Simulation summary

formula & symmetry & functional & result \\
\hline
RbAg$_2$PSe$_4$ & I222 & r2SCAN+rVV10 & electron m* (∥ c) 0.56 mₑ; electron effective mass along [010] 0.71 mₑ; electron effective mass along the a axis 0.84 mₑ \\
BaTiN2 & P4/nmm & DFT-r2SCAN & electron mass m* in the basal (ab) plane 0.22 mₑ \\
Na3Li3HgBr8 & R-3m & r2SCAN+rVV10 & electron mass m* in the basal (ab) plane 0.40 mₑ; electron m* (∥ c) 0.53 mₑ \\
CsC$_2$AsH$_6$Se$_2$ & C2/c & DFT-r2SCAN & electron mass 2° off the [10−1] direction 0.35 mₑ; electron effective mass along [010] 0.99 mₑ; electron mass 3° off the [101] direction 1.3 mₑ \\
RbAuSiS$_3$ & C2/m & r2SCAN+rVV10 & electron effective mass along [010] 0.20 mₑ; electron m* (∥ c) 0.47 mₑ; effective electron mass along a* 2.1 mₑ \\
K$_5$PdO$_2$I & P4/mmm & r2SCAN+rVV10 & electron mass m* in the basal (ab) plane 0.80 mₑ; electron m* (∥ c) 1.6 mₑ \\
Rb$_2$Si$_3$B$_2$O$_{10}$ & Fdd2 & DFT-r2SCAN & electron m* (∥ c) 0.48 mₑ; electron effective mass along [010] 0.50 mₑ; electron effective mass along the a axis 0.52 mₑ \\
C7H3NO4Zn & Pna21 & r2SCAN+rVV10 & electron effective mass along the a axis 4.2 mₑ; electron m* (∥ c) 5.2 mₑ; electron effective mass along [010] 16 mₑ \\
samarium fluoride (SmF$_3$) & Pnma & DFT-r2SCAN & electron m* (∥ c) 1.4 mₑ; electron effective mass along [010] 2.0 mₑ; electron effective mass along the a axis 15 mₑ \\
CuV2O6 & C2/c & DFT-r2SCAN & electron effective mass along [010] 3.6 mₑ; electron effective mass at 5° from the normal to the ab plane 10 mₑ; effective electron mass at 5° to the a direction 15 mₑ \\
RbNa3Ag2Bi2 & Pm & r2SCAN+rVV10 & electron effective mass along [010] 0.15 mₑ; electron mass 10° off the [101] direction 0.18 mₑ; electron effective mass along [10−1] 0.27 mₑ \\
C$_{12}$H$_{10}$O$_2$PbS$_2$ & P2$_1$/c & r2SCAN+rVV10 & electron effective mass along [010] 0.42 mₑ; electron m* (∥ c) 0.55 mₑ \\